Calculated properties

diamond cubic Si, (Sn_Si + Ga_Si) complex, charge 0, spin 1/2, about C3v symmetry, nucleus: Si with 4 Si at 2.35 to 2.36 Å, 5.94 Å from the atom with the most spin, mean of 3 alike by HSE06 (remark: probably depends on the cell's size) → Voronoi spin population of the atom 0.012 electrons, p contribution to the site's PAW-sphere spin magnetisation 0.005 electrons, N_d↑ − N_d↓ in the atom's PAW sphere 0.001 electrons